LiLaPtSn (space group F-43m); PET-OMAD-S (machine-learned potential); compression modulus: 86 GPa
BaCa3Te4 (space group Pm-3m); PBEsol+D3; compression modulus: 40 GPa
CaPtMnSi2 (space group I-4m2); HSE; compression modulus: 103 GPa
CaLaZn3In (space group P3m1); r²SCAN; compression modulus: 50 GPa
NaCdP (space group F-43m); PET-MAD-S 1.6 (machine-learned potential); compression modulus: 48 GPa
Hf3ZrCN3 (space group Pm-3m); HSE; compression modulus: 275 GPa
ZnAl2B6 (space group P6/mmm); PET-OMat-S (machine-learned potential); compression modulus: 178 GPa
Pb2Sn2SeS2Te (space group Cm); GGA-PBEsol; compression modulus: 49 GPa
Ge3TiO8 (space group P2/m); GGA-PBEsol; compression modulus: 228 GPa
HfTiBS (space group P-3m1); MACE-MPA-0 (machine-learned potential); compression modulus: 154 GPa
Ba2Rh2Zn (space group Immm); GGA-PBEsol; compression modulus: 57 GPa
FrLiZnTeSe (space group C2221); PET-MAD-S 1.6+D3(BJ) (machine-learned potential); compression modulus: 25 GPa